First-principles data

Task: estimate the BEEF-vdW result for the (010) surface of Ba3MgGe2 (space group Ibam) (7.7 Å film).
Answer: work function φ 2.32 eV

Task: estimate the HSE12s result for Pd₂AgGa (space group P4/mmm, no. 123).
Answer: density of electronic states g(E) within roughly 0.2 eV on either side of the Fermi level 0.241 states/eV per atom and mean carrier speed at the Fermi energy 10.44 10⁵ m/s

Task: estimate the r2SCAN result for the (100) facet of Ti₂Ir (space group I4/mmm, no. 139) (t_film = 4.6 Å).
Answer: theoretical Eg 0.00 eV

Q: What does PBEsol give for the (110) facet of Ti₃TaRu₄ (space group P4/mmm, no. 123) (t_film = 6.5 Å)?
A: The surface energy is 2.75 J/m2.

Task: estimate the HSE06 result for Al₂V₂O₇ (space group C2/c, no. 15).
Answer: theoretical Eg 2.44 eV

Task: estimate the HSE06 result for Hf3TiV6Mo4 (space group Cm).
Answer: E_f 0.11 eV atom⁻¹

Q: What does PBEsol give for an Ag_Ti center in CsCl-type TiRu (1 in every 16 substituted)?
A: The ΔE_sub is 2.83 eV.

Task: estimate the vdW-DF-cx result for Sr₂Pt₄Zn₃Ga (space group P4̄m2, no. 115).
Answer: density of electronic states g(E) within roughly 0.4 eV on either side of the Fermi level 0.336 states/eV per atom

Q: What does r2SCAN give for the (110) surface of Zr3Pd2In (space group P4/mmm) (8.9 Å film)?
A: The theoretical Eg is 0.00 eV.

Task: estimate the r2SCAN result for the (110) facet of Y₃Cu₂Al (space group P4/mmm, no. 123) (t_film = 9.7 Å).
Answer: mean nearest-neighbour distance 2.862 Å, height difference between the highest and lowest nuclei in the film 7.576 Å and separation of the closest pair of atoms 2.787 Å

Q: What does PBEsol give for the (112̄0) facet of YHfPt₄Ga₂ (space group P6̄m2, no. 187) (t_film = 8.6 Å)?
A: The surface energy is 1.69 J/m2.

Task: estimate the PBEsol result for the (010) facet of YNbO₄ (space group P2/c, no. 13) (t_film = 10.8 Å).
Answer: surface energy 1.44 J/m2

Task: estimate the SG4 result for a Hf_Y center (15-fold site) in Y₅As₃ (space group P6₃/mcm, no. 193) (1 in every 20 substituted).
Answer: density of electronic states g(E) within roughly 0.4 eV on either side of the Fermi level 0.694 states/eV per atom

Task: estimate the HSEsol result for Cs₂In₂As₂O (space group C2/m, no. 12).
Answer: theoretical Eg 1.56 eV

Task: estimate the LDA result for the (001) facet of Pt₂GaSi (space group P2₁/m, no. 11) (t_film = 12.5 Å) (remark: doubtful: it includes the strain energy of another functional's geometry).
Answer: surface energy 1.55 J/m2

Task: estimate the HSE06 result for N substituting for O (site 1 of 2) in NaCoNi2O6 (space group C2/m) (1 in 30).
Answer: ΔE_sub 3.88 eV